DFT results

Compound	Space group	System	Theory	Remark	Result
CeCu2Si2	I4/mmm	-	optB88-vdW	-	density of states within about 0.4 eV of the Fermi level 1.442 states/eV per atom
TiMnNa2S4	P2/m, No. 10	-	r2SCAN	-	density of states within about 0.4 eV of the Fermi level 0.249 states/eV per atom; largest spin moment on one atom 4.287 μB
ZnAlMn2	P4/mmm, No. 123	-	PBEsol	-	density of states within about 0.4 eV of the Fermi level 0.689 states/eV per atom; spin polarisation near the Fermi level -52.64 %; largest spin moment on one atom 2.299 μB; magnetocrystalline anisotropy (positive for an easy axis) -0.030 meV/atom; magnetocrystalline anisotropy per volume (positive for an easy axis) -0.386 MJ/m³; orbital moment of the most magnetic element 0.025 μB
Ga3NiLa4	Pmm2, No. 25	-	r2SCAN	-	density of states within about 0.4 eV of the Fermi level 0.910 states/eV per atom
L12 AgPt3	-	substitutional Si impurity at the Ag site (Si_Ag), 1 in 8	HSE06	-	density of states within about 0.4 eV of the Fermi level 0.633 states/eV per atom
HfTiCrN3	P3m1, No. 156	-	LDA	not the ground state	density of states within about 0.4 eV of the Fermi level 0.460 states/eV per atom; spin polarisation near the Fermi level 12.66 %; largest spin moment on one atom 2.150 μB
Pt3Fe	P4/mmm, No. 123	substitutional Ni impurity at the Pt site (Ni_Pt) (site 2 of 2), 1 in 24	HSE12	-	density of states within about 0.4 eV of the Fermi level 0.332 states/eV per atom; spin polarisation near the Fermi level -10.25 %; largest spin moment on one atom 4.026 μB
Ti4C3Ge MAX phase	-	substitutional In impurity at the Ge site (In_Ge), 16.7% In	HSE06	-	density of states within about 0.4 eV of the Fermi level 0.225 states/eV per atom
Pt5Ag3	Cmmm	Li substituting for Ag (next to 2 Ag and 10 Pt), 16.7% Li	MN15-L	-	density of states within about 0.4 eV of the Fermi level 0.709 states/eV per atom
Ti8CN4	P-4m2, No. 115	substitutional Mn impurity at the Ti site (Mn_Ti) (site 1 of 4), 1 in 16	PBEsol	-	density of states within about 0.4 eV of the Fermi level 0.582 states/eV per atom; spin polarisation near the Fermi level 2.20 %; net spin moment of the cell 1.485 μB; largest spin moment on one atom 1.425 μB
PdPt3CaB	P6/mmm, No. 191	-	r²SCAN+SOC	-	density of states within about 0.4 eV of the Fermi level 0.410 states/eV per atom
Cr3Nb2Si	P63/mmc, No. 194	neutral Cr vacancy (V_Cr), 36-atom cell	SCAN+rVV10	-	density of states within about 0.4 eV of the Fermi level 0.664 states/eV per atom